{"compound": "WMoAl10", "space_group": "P312", "method": "PBEsol", "volume [Å³/atom]": 15}
{"compound": "Ba2IrZnN", "space_group": "P4/mmm", "system": "-1% uniaxial strain along [110]", "method": "r2SCAN", "volume [Å³/atom]": 25}
{"compound": "Ba₃Sc₂O₆", "space_group": "#139", "method": "r2SCAN", "volume [Å³/atom]": 17}
{"compound": "MgGa2Ge", "space_group": "P4/mmm", "method": "PBEsol+D3(BJ)", "volume [Å³/atom]": 17}
{"compound": "TaPt", "space_group": "Pmma", "method": "OFR2", "volume [Å³/atom]": 16}
{"compound": "La₂AgIn₃", "space_group": "#156", "system": "external pressure of 3 GPa", "method": "r2SCAN+SOC", "volume [Å³/atom]": 27}
{"compound": "Pt₂Au₃", "space_group": "#166", "system": "biaxially strained by -2% in the (0001) plane", "method": "HSE06", "volume [Å³/atom]": 16}
{"compound": "Mg4ZnSe5", "space_group": "I-4m2", "method": "PBEsol", "volume [Å³/atom]": 25}
{"compound": "ZrScRu₂Co₄C₂", "space_group": "#139", "method": "HISS", "remark": "doubtful", "volume [Å³/atom]": 12}
{"compound": "Rb₃AlH₆", "space_group": "#225", "method": "PBEsol", "volume [Å³/atom]": 17}
{"compound": "Hf₂ZrN", "space_group": "#65", "system": "uniaxially strained by +2.4% along [010]", "method": "PBEsol", "volume [Å³/atom]": 17}
{"compound": "FrRbK₂OI₂", "space_group": "#107", "method": "N12", "volume [Å³/atom]": 41}
{"compound": "MgHgSe₂", "space_group": "#122", "system": "uniaxially strained by -1% along [001]", "method": "LDA", "volume [Å³/atom]": 27}
{"compound": "EuGe₂", "space_group": "#139", "method": "PBEsol", "volume [Å³/atom]": 24}
{"compound": "MoHfFeAl", "space_group": "#99", "method": "SevenNet-0 (machine-learned potential)", "volume [Å³/atom]": 16}
{"compound": "WRhCu₄", "space_group": "#216", "method": "r2SCAN", "volume [Å³/atom]": 12}